DFT results

* tetragonal PbSi9 (I-4m2): MACE-MPA-0 (machine-learned potential) formation energy 0.13 eV/atom
* orthorhombic MgCo2O3 (Imm2): LDA (remark: not the ground state; doubtful: it includes the strain energy of another functional's geometry) formation energy -1.38 eV/atom
* monoclinic ordered Ga0.5Al0.5BN2 (Cm): LDA (remark: doubtful: it includes the strain energy of another functional's geometry) formation energy -1.01 eV/atom
* tetragonal RbZn2Al2 (I4/mmm): PBEsol formation energy 0.20 eV/atom